Compound; Space group; System; Theory; Result
LiInO2; R-3m; -; MACE-MPA-0 (machine-learned potential); minimum optical phonon frequency ω_min at the Γ point (imaginary modes negative) 77.17 cm^-1
rhombohedral Zr4CN3; R-3m, No. 166; (0001) in-plane biaxial strain of +2.4%; r²SCAN; DOS near EF (about ±0.2 eV) 0.299 states/eV per atom